First-principles data

- monoclinic ordered AlP0.25Sb0.25As0.5 (#6): PBE+D3(BJ) hole mass (harmonic mean over directions) 0.356 m_e, shear modulus (Hill average) 39.81 GPa, Young's modulus (Hill average) 100.3 GPa, highest zone-centre vibration of the computed cell 407.6 cm⁻¹, energy of mixing from Al4PAs3 and Al4PSb3 in the Pmm2 structure 17.42 meV/atom, Poisson's ratio (Hill average) 0.260
- orthorhombic Ca2Cd2SbAsI2 (#42): MS2 (remark: doubtful) hole mass (harmonic mean over directions) 1.661 m_e
- Mg2CdHg2S5 (I-4m2): PBE+D3 hole mass (harmonic mean over directions) 0.384 m_e, shear modulus (Hill average) 14.28 GPa, Young's modulus (Hill average) 39.65 GPa, elastic constant C11 85.44 GPa, elastic constant C12 41.53 GPa
- monoclinic TiSn2S6 (#12): DFT (r2SCAN) hole mass (harmonic mean over directions) 0.680 m_e
- tetragonal ordered Hf2.5Zr0.5SiO8 (#119): DFT (r2SCAN) (remark: doubtful) hole mass (harmonic mean over directions) 2.916 m_e
- monoclinic LiPSe2 (#9): DFT (r2SCAN) hole mass (harmonic mean over directions) 0.607 m_e
- rhombohedral BiSbSeTe2 (#160), atomically thin sheet, 1 layer thick: DFT (r2SCAN) hole mass (harmonic mean over directions) 0.290 m_e
- rhombohedral ordered InSe0.5S0.5 (#160), atomically thin sheet, N = 3 layers: r2SCAN+D4 hole mass (harmonic mean over directions) 5.176 m_e